First-principles data

Task: estimate the r2SCAN with semicore states result for an O atom (bonded to 2 Ga and 2 Zn at 1.83 to 2.49 Å) in amorphous phase of In-Ga-Zn-O with 5:1:6 cation stoichiometry (defect-free, quenched sample 3) (remark: such values missed their lab check; a learned potential made the glass).
Answer: quadrupole coupling C_Q of ¹⁷O 4.70 MHz